At the LAK level, ZrZn [P-3m1, #164] shows a density of states within about 0.2 eV of the Fermi energy of 0.743 states/eV per atom and an avg. Fermi velocity vF of 3.262 10⁵ m/s.